Simulation summary

compound	space group	case	functional	lattice thermal conductivity along the most conductive direction at 100 K (BTE, r2SCAN) [W/(m·K)]	κL (avg., isotopically pure, 100 K, r2SCAN-BTE) [W/(m·K)]	r2SCAN BTE 4ph share of heat-carrying phonon scattering at T = 100 K [%]	phonon mean free path at which the normalized cumulative κL reaches 0.5 (BTE with r2SCAN, T = 100 K) [nm]	r2SCAN-BTE κl ∥ a at 100 K [W/(m·K)]	phonon thermal conductivity along b at 100 K from r²SCAN Boltzmann transport calculations [W/(m·K)]
Ag2ZnSiS4	I-4, #82	temperature: 100	r2SCAN meta-GGA	2.79	2.70	18.2	52.3	2.79	2.79
K3BAs2	C2/c, #15	temperature: 100	r2SCAN meta-GGA	2.56	2.06	8.2	43.6	2.28	1.59